r2SCAN meta-GGA run on rhombohedral Al1 C1 Ce3 (#166), point defect Ga_Al, 1 out of 7 finished: D(E) averaged from about 0.4 eV below to about 0.4 eV above EF = 1.179 states/eV per atom, spin polarization near EF = 42.39 %, cell spin magnetic moment = 15.48 μB, largest atomic spin magnetic moment = 0.676 μB
MS0 run on tetragonal Mg4 Sr1 Y3 (#123), point defect Li_Mg, 1 out of 16 finished: D(E) averaged from about 0.4 eV below to about 0.4 eV above EF = 0.922 states/eV per atom
r2SCAN meta-GGA run on tetragonal Ba2 Bi1 Ca2 S1 Sb1 (#107), point defect Se_S, 1 out of 5 finished: calculated largest energy gap near the Fermi level = 0.856 eV, calculated highest occupied to lowest unoccupied eigenvalue gap = 0.856 eV
HSE06 hybrid DFT run on hexagonal K₃Bi (#194) finished: calculated largest energy gap near the Fermi level = 0.565 eV, calculated highest occupied to lowest unoccupied eigenvalue gap = 0.565 eV
DFT-LDA run on rhombohedral Bi1 Sc2 Te1 (#166), (112̄0) face, d_slab = 6.2 Å finished: WF = 3.94 eV
optPBE-vdW run on ilmenite-type CoMnO₃, vanadium substituting for manganese, 1 out of 8 finished: cell spin magnetic moment = 2 μB, largest atomic spin magnetic moment = 2.573 μB
OFR2 run on InSb-IV (#63), point defect Hf_In (site 1 of 2), 1 out of 12 finished: D(E) averaged from about 0.4 eV below to about 0.4 eV above EF = 0.367 states/eV per atom
HSE06 hybrid DFT run on Hf2TiS5Se, Sb substituting for Hf (next to 6 S) in a sheet, 16.7% Sb (remark: doubtful) finished: cell spin magnetic moment = 1 μB